- Zr6SiSb2 in P31m, #157, neutral antimony-on-zirconium antisite (11-fold site), 27-atom cell: HSEsol (remark: doubtful: the average over energy may be far from the value at the Fermi level itself, and can even change the other way) density of states within about 0.4 eV of the Fermi level 0.381 states/eV per atom
- Ag8Al3 in C2/m, #12, neutral silver vacancy (site 2 of 4), 33-atom cell: DFT (LDA) density of states within about 0.4 eV of the Fermi level 0.279 states/eV per atom
- Y3In4 in R-3, #148, neutral boron in an interstitial position, 28-atom cell: DFT-HSE06 density of states within about 0.4 eV of the Fermi level 0.494 states/eV per atom
- SrY2Ni4Ga2 in C2/m: MS-PBEl density of states within about 0.4 eV of the Fermi level 0.639 states/eV per atom
- Ba5SbP2 in Fmmm, Te substituting for P, 1 in 8: HISS density of states within about 0.4 eV of the Fermi level 0.446 states/eV per atom
- Sc4ZrCu in P4/mmm, Zn substituting for Cu, 1 in 4: DFT-r2SCAN density of states within about 0.4 eV of the Fermi level 1.223 states/eV per atom
- CsCl-type CoSi in Pm-3m, Li substituting for Si, 1 in 16: DFT-PBEsol density of states within about 0.4 eV of the Fermi level 0.601 states/eV per atom, spin polarisation near the Fermi level -31.89 %, net spin moment of the cell 9.159 μB, largest spin moment on one atom 0.611 μB
- Ti5Al2C3 in R-3m, Ru substituting for Al, 1 in 8: r2SCAN+rVV10 density of states within about 0.4 eV of the Fermi level 0.436 states/eV per atom
- Mo5Si3 in C2/c, Fe substituting for Si (next to 8 Mo and 2 Si), 1 in 12: HISS density of states within about 0.4 eV of the Fermi level 0.437 states/eV per atom
- La12AlSn3 in P4/mmm, #123, neutral neon in an interstitial position, 32-atom cell: DFT-r2SCAN density of states within about 0.4 eV of the Fermi level 1.046 states/eV per atom
- TiV in P4/nmm, #129, hafnium-for-titanium substitution, 1 in 16: DFT-PBEsol density of states within about 0.4 eV of the Fermi level 1.545 states/eV per atom
- Hf4AuC2S in P-6m2, #187, nitrogen-for-carbon substitution, 1 in 8: DFT-PBEsol density of states within about 0.4 eV of the Fermi level 0.415 states/eV per atom
- MAX-phase Ti2GaN, indium-for-titanium substitution, 25% In: DFT-PBEsol density of states within about 0.4 eV of the Fermi level 0.404 states/eV per atom
- CuGaGe in F-43m, #216, cadmium-for-gallium substitution, 1 in 8: DFT (LDA) density of states within about 0.4 eV of the Fermi level 0.337 states/eV per atom
- Ca2VIr3 in P63/mmc, #194: r2SCAN+SOC density of states within about 0.4 eV of the Fermi level 0.711 states/eV per atom
- BaRh2GaAs in I4mm, P substituting for As, 1 in 5: DFT-PBEsol density of states within about 0.4 eV of the Fermi level 0.353 states/eV per atom
- Ge2Si3C5 in Imm2, #44, neutral carbon-on-germanium antisite (next to 2 C), 50-atom cell: DFT-PBEsol density of states within about 0.4 eV of the Fermi level 0.080 states/eV per atom
- MoVS2Se2 in P-6m2, #187: rVV10 density of states within about 0.4 eV of the Fermi level 0.402 states/eV per atom, spin polarisation near the Fermi level -27.93 %, largest spin moment on one atom 0.748 μB
- Cu3Ge in Pm-3m, #221: DFT (LDA) density of states within about 0.4 eV of the Fermi level 0.326 states/eV per atom
- 4Hb-TaSe2 in P63/mmc, Cl substituting for Se (site 1 of 2), 1 in 24: rev-vdW-DF2 density of states within about 0.4 eV of the Fermi level 0.574 states/eV per atom
- LaPdZn in Pnma, #62, mercury-for-zinc substitution, 1 in 8: r2SCAN+SOC density of states within about 0.4 eV of the Fermi level 0.637 states/eV per atom
- Y4SiSbTe2 in P2/m, #10: DFT-PBEsol density of states within about 0.4 eV of the Fermi level 0.287 states/eV per atom, shear modulus (Hill average) 39.77 GPa, Young's modulus (Hill average) 99.43 GPa, Poisson's ratio (Hill average) 0.250
- Sc3Cu2Zn in P-3m1, #164, neutral oxygen in an interstitial position, 36-atom cell: SOGGA density of states within about 0.4 eV of the Fermi level 0.853 states/eV per atom
- La2Sc2Ge2N in I4/mmm, #139, neutral germanium-on-scandium antisite, 35-atom cell: DFT-PBEsol density of states within about 0.4 eV of the Fermi level 0.602 states/eV per atom